Q: What does a collision-limit estimate on ωB97M(2)//PBE0-D3(BJ) give for the gas-phase reaction ZrCl3(OSiMe3) → ZrCl3 + OSiMe3 (remark: not checked against measurements)?
A: The log10 of an upper bound on the high-pressure rate constant in s⁻¹ (200 °C) is -43.2, the log10 of an upper bound on the high-pressure rate constant in s⁻¹ (300 °C) is -32.2 and the log10 of an upper bound on the high-pressure rate constant in s⁻¹ (400 °C) is -24.6.

Task: estimate the a collision-limit estimate on ωB97M-V//PBE0-D3(BJ) result for the gas-phase reaction Mo(CO)5(PMe3) → Mo(CO)5 + PMe3 (remark: not checked against measurements).
Answer: log10 of an upper bound on the high-pressure rate constant in s⁻¹ (200 °C) -2.9, log10 of an upper bound on the high-pressure rate constant in s⁻¹ (300 °C) 0.8 and log10 of an upper bound on the high-pressure rate constant in s⁻¹ (400 °C) 3.4

Task: estimate the a collision-limit estimate on PBE0-D3(BJ) result for the gas-phase reaction Ti(NMe2)3(OH) → Ti(NMe2)3 + OH (remark: not checked against measurements).
Answer: log10 of an upper bound on the high-pressure rate constant in s⁻¹ (200 °C) -34.5, log10 of an upper bound on the high-pressure rate constant in s⁻¹ (300 °C) -25.5 and log10 of an upper bound on the high-pressure rate constant in s⁻¹ (400 °C) -19.2

Q: What does a collision-limit estimate on PBE0-D3(BJ) give for the gas-phase reaction Ir(EtCp)(cod) → Ir(cod) + EtCp (cod: 1,5-cyclooctadiene) (remark: not checked against measurements)?
A: The log10 of an upper bound on the high-pressure rate constant in s⁻¹ (200 °C) is -30.0, the log10 of an upper bound on the high-pressure rate constant in s⁻¹ (300 °C) is -21.0 and the log10 of an upper bound on the high-pressure rate constant in s⁻¹ (400 °C) is -14.6.

Task: estimate the a collision-limit estimate on ωB97M-V//PBE0-D3(BJ) result for the gas-phase reaction Ir(thd)(cod) → Ir(thd) + cod (cod: 1,5-cyclooctadiene, thd: 2,2,6,6-tetramethyl-3,5-heptanedionato) (remark: not checked against measurements).
Answer: log10 of an upper bound on the high-pressure rate constant in s⁻¹ (200 °C) -32.0, log10 of an upper bound on the high-pressure rate constant in s⁻¹ (300 °C) -22.7 and log10 of an upper bound on the high-pressure rate constant in s⁻¹ (400 °C) -16.2

Task: estimate the a collision-limit estimate on r²SCAN-D4//PBE0-D3(BJ) result for the gas-phase reaction InHEt2 → InHEt + Et (remark: not checked against measurements).
Answer: log10 of an upper bound on the high-pressure rate constant in s⁻¹ (200 °C) -3.9, log10 of an upper bound on the high-pressure rate constant in s⁻¹ (300 °C) 0.3 and log10 of an upper bound on the high-pressure rate constant in s⁻¹ (400 °C) 3.2

Task: estimate the a collision-limit estimate on ωB97M(2)//PBE0-D3(BJ) result for the gas-phase reaction Ag(NEt2) → Ag + NEt2 (remark: not checked against measurements).
Answer: log10 of an upper bound on the high-pressure rate constant in s⁻¹ (200 °C) 1.9, log10 of an upper bound on the high-pressure rate constant in s⁻¹ (300 °C) 4.4 and log10 of an upper bound on the high-pressure rate constant in s⁻¹ (400 °C) 6.1

Q: What does a collision-limit estimate on r²SCAN-D4//PBE0-D3(BJ) give for the gas-phase reaction MgCl(NCO) → MgCl + NCO (remark: not checked against measurements)?
A: The log10 of an upper bound on the high-pressure rate constant in s⁻¹ (200 °C) is -30.5, the log10 of an upper bound on the high-pressure rate constant in s⁻¹ (300 °C) is -22.0 and the log10 of an upper bound on the high-pressure rate constant in s⁻¹ (400 °C) is -16.1.

Task: estimate the a collision-limit estimate on ωB97M-V//PBE0-D3(BJ) result for the gas-phase reaction PtCl3 → PtCl2 + Cl (remark: not checked against measurements; spin-orbit coupling is treated only roughly).
Answer: log10 of an upper bound on the high-pressure rate constant in s⁻¹ (200 °C) -4.4, log10 of an upper bound on the high-pressure rate constant in s⁻¹ (300 °C) -1.0 and log10 of an upper bound on the high-pressure rate constant in s⁻¹ (400 °C) 1.4

Task: estimate the a collision-limit estimate on ωB97M-V//PBE0-D3(BJ) result for the gas-phase reaction Zr(SiCl3)(NMe2)3 → Zr(NMe2)3 + SiCl3 (remark: not checked against measurements).
Answer: log10 of an upper bound on the high-pressure rate constant in s⁻¹ (200 °C) -16.7, log10 of an upper bound on the high-pressure rate constant in s⁻¹ (300 °C) -10.3 and log10 of an upper bound on the high-pressure rate constant in s⁻¹ (400 °C) -5.8

Q: What does a collision-limit estimate on r²SCAN-D4//PBE0-D3(BJ) give for the gas-phase reaction GeMe3(tBu) → GeMe3 + tBu (remark: not checked against measurements)?
A: The log10 of an upper bound on the high-pressure rate constant in s⁻¹ (200 °C) is -8.8, the log10 of an upper bound on the high-pressure rate constant in s⁻¹ (300 °C) is -3.7 and the log10 of an upper bound on the high-pressure rate constant in s⁻¹ (400 °C) is -0.2.

Q: What does a collision-limit estimate on r²SCAN-D4//PBE0-D3(BJ) give for the gas-phase reaction TaF5(C2H4) → TaF5 + C2H4 (remark: not checked against measurements)?
A: The log10 of an upper bound on the high-pressure rate constant in s⁻¹ (200 °C) is 12.8.